First-principles data

Hole-type charge carriers in monoclinic C9H9Br2CuN2 (space group #12) was studied in r2SCAN+SOC (remark: The undoped crystal's own electrons and holes change the coefficient by 10 μV/K or more up to 10¹⁹ per cm³ at 300 K, up to 10²¹ at 600 K and up to 10²¹ at 900 K, and the second set's often at heavier doping and lower temperature too. Those values, of which some even have their sign reversed, hang on the gap, and on giving electrons and holes the same relaxation time. r2SCAN usually makes a gap too narrow. HSE06 gives these bands a gap of 1.19 eV; The holes are so heavy that they may hop rather than move in bands, which the calculation assumes), where its Seebeck coefficient at 600 K (doping 1e+18 per cm³) equals -158 μV/K, its Seebeck coefficient at 600 K (doping 1e+19 per cm³) equals -146 μV/K, its Seebeck coefficient at 600 K (doping 1e+20 per cm³) equals -9 μV/K and its Seebeck coefficient at 600 K (doping 1e+21 per cm³) equals 190 μV/K.
orthorhombic Ge1 Se4 Sr2 (space group #40) was studied in r2SCAN+rVV10 and r2SCAN, where its elastic constant (C44) equals 18.9 GPa, its elastic constant (C55) equals 16.6 GPa and its elastic constant (C66) equals 17.5 GPa.